We ran r²SCAN+D3(BJ) on Cd2Ag3 (space group Immm) (-4.5% uniaxial strain along [001]) and found that its calculated E<sub>g</sub> is 0.00 eV. We ran HSEsol on As4 Ga5 Sb1 (space group I-4m2) and found that its calculated E<sub>g</sub> is 0.91 eV. We ran rSCAN on the rubidium thallium sulfide RbTlS (space group P3m1) and found that its calculated E<sub>g</sub> is 1.80 eV. When TaSi3C4 (space group R3m) is calculated with r²SCAN, the calculated E<sub>g</sub> is 0.00 eV. When In4GeSb2S (space group I-42m) is calculated with HSE06, the calculated E<sub>g</sub> is 0.25 eV. We ran PBEsol+DMFT on 1T-VS2 (space group P-3m1) (+1.2% uniaxial strain along [11-20]) and found that its calculated E<sub>g</sub> is 0.00 eV. We ran HSE06 on Ba3Ca (space group Fm-3m) (on the lattice of Ba3Sr) and found that its calculated E<sub>g</sub> is 0.00 eV. When the silver aluminum bismuth telluride AgAl<sub>3</sub>Bi<sub>2</sub>Te<sub>2</sub> (space group P-4m2) is calculated with DSH, the calculated E<sub>g</sub> is 0.77 eV. We ran HSE06 on S2 Se2 Ti1 W1 (space group Cm) and found that its calculated E<sub>g</sub> is 0.00 eV. We ran LAK on MgAuIn intermetallic (space group F-43m) (at the lattice parameters of MgPtIn) and found that its calculated E<sub>g</sub> is 0.00 eV. When Ta2GaTiC4 (space group P2/m, monoclinic) is calculated with r²SCAN, the calculated E<sub>g</sub> is 0.00 eV. When the beryllium selenide BeSe<sub>2</sub> (space group Pa-3) is calculated with LDA, the calculated E<sub>g</sub> is 0.79 eV. We ran SCAN+rVV10 on the scandium gallium nitride ScGaN<sub>2</sub> (space group R-3m) (+2.4% [11-20] uniaxial strain) and found that its calculated E<sub>g</sub> is 1.83 eV. When Ag1 Ca1 Cl1 Se1 (space group R-3m) is calculated with DD-PBE0, the calculated E<sub>g</sub> is 3.05 eV. When GaAl4P5 (space group R3m) is calculated with HSE06, the calculated E<sub>g</sub> is 2.22 eV. When chalcopyrite-type CuPN<sub>2</sub> is calculated with LDA, the calculated E<sub>g</sub> is 1.85 eV.